First-principles data

Sc2RuCo [P4/mmm, No. 123], nickel atom occupying a cobalt lattice site (Ni_Co), 1 in 8
functional: DFT (r2SCAN)
DOS near EF (about ±0.4 eV): 0.540 states/eV per atom

Ru6IrAg [P4/mmm, No. 123], copper atom occupying a silver lattice site (Cu_Ag), 1 in 4
functional: hybrid DFT (HSE06)
energy of substitution: -0.97 eV

V2MoIr [Fm-3m, No. 225], tungsten atom occupying a vanadium lattice site (W_V), 1 in 16
functional: hybrid DFT (HSE06)
energy of substitution: 1.27 eV

Ag5Cu4 [C2/m, No. 12]
functional: DFT (r2SCAN)
lattice parameter a: 4.094 Å
lattice parameter b: 4.087 Å
cell length c: 15.96 Å

RbTlS [C2/m, No. 12]
functional: DFT-PBEsol
volume: 34.4 Å^3/atom

Ti3VC3 [Cmcm], neutral Ti interstitial, 28-atom cell, from the pure elements
functional: DFT (r2SCAN)
formation enthalpy: 2.53 eV

LiYF4 [I41/a], (001) surface, 8.0 Å film
functional: DFT-PBEsol
E_surf: 0.71 J/m²

LaAg3In2 [P63/mmc, No. 194]
functional: vdW-DF3-opt1
remark: doubtful: it includes the strain energy of another functional's geometry
formation enthalpy: -0.27 eV atom⁻¹

CaNd2Ni4Ga2 [C2/m, No. 12]
functional: MACE-MPA-0 (machine-learned potential)
Debye temperature (elastic): 261.9 K

Al2B3P4As [R3m, No. 160]
functional: DFT-PBEsol
K0: 115 GPa

Ti5AuIn4 [P4/mmm, No. 123]
functional: DFT-PBEsol
C33: 167.8 GPa
C44: 91.00 GPa
VRH Poisson's ratio: 0.282
polycrystalline P-wave velocity: 4.876 km/s
aggregate shear-wave velocity VS: 2.688 km/s
Debye temperature (elastic): 340.5 K

Pd3NiCu2 [P4/mmm, No. 123], neutral palladium monovacancy (V_Pd) (next to 8 Cu), 24-atom cell
functional: hybrid DFT (HSE06)
total magnetization of the cell: 6.114 μB
largest single-site spin moment (m_max): 1.394 μB